{"formula": "magnesium metasilicate (MgSiO3)", "sg": "C2/m", "xc": "RPBE", "directionally averaged hole effective mass (harmonic mean) [m₀]": 2.931}
{"formula": "HfPI", "sg": "P3m1", "xc": "PBE+D3(BJ)", "ε(0)": 18.3}
{"formula": "stishovite (silica)", "case": "(100) surface plane, 10.6-Å-thick slab", "xc": "PBEsol", "electron affinity χ [eV]": 4.08, "experiment": "SiO2 (phase not stated): electron affinity 0.9 eV"}
{"formula": "Ga2Al2AsP3", "sg": "Fmm2", "case": "Sn-on-Al substitution (Sn_Al), on 1 of 8 sublattice sites", "xc": "PBEsol", "unit-cell parameter a [angstrom]": 7.815, "b [angstrom]": 7.897, "lattice constant c [angstrom]": 10.99, "avg. dopant–NN distance (4 neighbors) [angstrom]": 2.560, "change in average atomic volume [%]": 1.525}
{"formula": "scheelite zirconium germanate(001)", "case": "10.5-Å-thick slab", "xc": "PBE", "electron affinity χ [eV]": 3.57}
{"formula": "AuPS4", "sg": "I-4", "case": "(100) surface, 9.8 Å film", "xc": "HSEsol", "calculated bandgap energy [eV]": 1.38}
{"formula": "potassium bismuth sulfide (KBiS2)", "sg": "R-3m", "case": "(11-20) surface plane, 8.3-Å-thick slab", "xc": "r2SCAN", "electron affinity χ [eV]": 2.17}
{"formula": "Sn2GeSeTe2(11-20)", "sg": "P3m1", "case": "4.3-Å-thick slab", "xc": "HSE06@PBE", "calculated bandgap energy [eV]": 1.22}